Sc2Ir2B (space group P2/m) was studied in DFT-r2SCAN, where its E_form equals -0.93 eV atom⁻¹.
Within r2SCAN+rVV10, Mg5CrAs4 (space group I212121) is found to have a total magnetic moment per atom of 0.40 μB/atom.